Simulation summary

With r2SCAN meta-GGA, we obtain for Ga<sub>2</sub>Pd<sub>4</sub>La<sub>2</sub>Ca (C2/m, monoclinic) an absorption cross section per unit volume of a small sphere in water from 400 to 700 nm of 25 μm²/μm³ and an absorption cross section per unit volume of a small sphere in water from 700 to 1350 nm of 5.4 μm²/μm³.
With r²SCAN+U, we obtain for FeCu<sub>3</sub>O<sub>6</sub> (Cmmm, orthorhombic) an average volume per atom of 9.8 Å³ per atom.
Calculations on CoGeRuO6 (P-31c) with r²SCAN+U yield a relative change in magnetic moment per unit volumetric strain, (dM/M)/(dV/V) of 0.07 and a B of 149 GPa.
With r2SCAN meta-GGA, we obtain for Sn<sub>4</sub>AuPd (P4/mmm, tetragonal) a 4d-projected local density of states at the Fermi level per eV per palladium atom of 0.22, a 5d-projected local density of states at the Fermi level per eV per gold atom of 0.11, a 5s-projected local density of states at the Fermi level per eV per tin atom of 0.12 and a 5p-projected local density of states at the Fermi level per eV per tin atom of 0.35.